First-principles data

| formula | space group | functional | remark | SF, summed over both spins [Å⁻²] | average carrier speed at the Fermi level [×10⁵ m/s] | Fermi-level DOS per atom [states/(eV atom)] |
|---|---|---|---|---|---|---|
| Sc2RuIn | #123 | TASK | not checked against measurements | 16.6 | 7.62 | 0.276 |
| LuPdAl | #189 | TASK | not checked against measurements; the lattice has imaginary phonons at 295 K in one or more functionals | 25.7 | 6.36 | 0.522 |
| Cu2Al3 | P-3m1 | RPBE | not checked against measurements | 24.3 | 9.80 | 0.269 |
| Heusler Au2ScAl | - | r²SCAN + SOC | not checked against measurements; the lattice has imaginary phonons at 295 K in one or more functionals | 28.3 | 8.07 | 0.451 |
| fully lithiated graphite (LiC6) | - | PBEsol | not checked against measurements | 24.2 | 8.54 | 0.160 |
| Al2CuMg | #63 | r2SCAN | not checked against measurements | 25.2 | 10.6 | 0.264 |
| antifluorite Rh2P | - | r²SCAN + SOC | not checked against measurements | 31.7 | 9.12 | 0.304 |
| Ru2Si | #62 | HSE06 | not checked against measurements | 24.0 | 4.24 | 0.572 |
| CaCu4In | #216 | r²SCAN + SOC | not checked against measurements | 25.8 | 6.26 | 0.472 |
| L10 TiGa | - | RPBE | not checked against measurements | 31.1 | 4.62 | 0.724 |
| B19 MoPt | - | PBEsol | not checked against measurements | 33.2 | 4.91 | 0.849 |
| L12 TiIr3 | - | PBEsol | not checked against measurements | 39.9 | 5.87 | 0.729 |